DFT results

We ran LAK on r2SCAN+rVV10 geometries on 2H-phase MoTe2 (P63/mmc) with 4.17% Os-for-Mo substitution (dopant concentration 5.4×10²⁰ cm⁻³) (bulk layered host, neutral dopants in periodic supercell geometry, lattice held at undoped r2SCAN+rVV10 values, site sym. mm2, w/o SOC) (remark: not checked against measurements) and found that its E(lowest split CBM level, doped) − E_CBM(undoped) is -0.065 eV, its spectral weight of the lowest CBM-derived level is 13 %, its shift with doping of the next-to-lowest level of the split conduction band minimum (CBM) is 0.016 eV, its spectral weight of the second-lowest level formed by splitting of the conduction band edge Ec is 64 %, its energy shift upon doping of the third-lowest level of the split conduction band minimum is 0.194 eV and its share of spectral weight in the third-lowest sublevel of the split CBM is 13 %.
When 4H-SiC (space group P6₃mc) in which Cd replaces 2.78% of the Si atoms (1.3×10²¹ cm⁻³) (ordered array of neutral impurities on hexagonal (h) sites, 4 nearest-neighbor C, pure host's r2SCAN lattice, local symmetry 3m, spin-orbit coupling neglected) is calculated with TASK on r2SCAN geometries (remark: not checked against measurements; another form is close in energy, and other methods may prefer it), the doping-induced shift of the lowest level of the split conduction band edge (minority spin) is 0.090 eV, the spectral weight, lowest split CBM level (minority spin) is 76 %, the doping-induced shift of the second-lowest level of the split conduction band edge (minority spin) is 0.426 eV and the 2nd-lowest Ec sublevel spectral weight (minority spin) is 18 %.